1. HfZrAs<sub>2</sub>S<sub>2</sub> (Imm2), (1 0 0) surface plane, 5.3 Å film: PBEsol work function Φ 3.62 eV
2. HfPt<sub>2</sub>Au (P4/mmm): MACE-MPA-0 (machine-learned potential) V/N 17.4 A^3/atom
3. SrCoZnP (P4/nmm), (101) surface, 7.0 Å film: MACE-MPA-0 (machine-learned potential) surface energy γ 0.76 J/m²
4. MgScPt (Pnma), (0 0 1) surface plane, 12.4 Å film: LDA (remark: doubtful: it includes the strain energy of another functional's geometry) surface energy γ 1.37 J/m²